At the r²SCAN level, the (10-2) face of Ca₂PtSi (P2₁/m) shows a surface energy per unit area of 0.81 J/m2.

According to r²SCAN, NaBiTe₂ (R-3m) has a lowest energy change on exchanging the positions of two dissimilar atoms of 0.77 eV.

Experiment gives SbSI (Pnma) a density of 5.33 g/cm³ (308 K, X-ray). At the r²SCAN+rVV10 level, paraelectric antimony sulfoiodide (Pnma) shows a density of 5.17 g/cm³, a signed distance to the hull of all other phases (positive above) of -39 meV atom⁻¹ and an E_coh of 2.82 eV/atom.

At the r²SCAN+rVV10 level, Cu₂ZrTe₃ (C2/m) shows a Wulff-shape surface energy Σγ_hkl A_hkl/ΣA_hkl of 0.464 J/m2, a proportion of the equilibrium particle surface occupied by the dominant facet type of 35 %, a flatness of the Wulff polyhedron of 1.48, an elongation of the equilibrium morphology of 1.37, a Wulff shape sphericity Ψ of 0.85 and a nanoparticle formation energy (size 5 nm) of -0.494 eV/atom.

At the r²SCAN level, NbCd8Zn7Si16P32 (C2) shows a net magnetic moment μ of 0.05 μ_B/atom.

At the HSE06, as a correction to r²SCAN level, the (011) face of weberite-type Y₃TaO₇ (C222₁) shows an electron affinity (EA) from the HSE06 hybrid functional of 2.08 eV and an ionization energy (HSE06) of 7.31 eV.

At the r²SCAN level, CuIn₂Se₃I (Cm) shows a density of 5.37 g/cm³, a signed distance to the hull of all other phases (positive above) of 26 meV atom⁻¹ and an E_coh of 3.09 eV/atom.

According to DD-r²SCANH with spin-orbit coupling, 1T-hafnium diselenide has an Eg^dir − Eg (DD-r2SCANH) of 0.92 eV.

According to r²SCAN, Ni₂RhB (Pnma) has a heat of formation of -0.24 eV/atom.

At the r²SCAN level, V_{Cr}⁰ in copper chromite (I4₁/amd) shows a change in net spin moment caused by a single vacancy of 4 Bohr magnetons.

According to r²SCAN, the (221) face of L12 Ni₃Cu has a work function Φ of 4.66 eV.

At the LDA level, the (10-10) face of Ca₂Al₇ (R-3m) shows a surface energy per unit area of 1.02 J/m2.